Simulation summary

compound & symmetry & method & resistivity times mean free path along worst axis [×10⁻¹⁶ Ω m²] & spin polarisation of current [%] \\
\hline
Ba3AgGa & C2/m, #12 & r2SCAN & 130 & -5 \\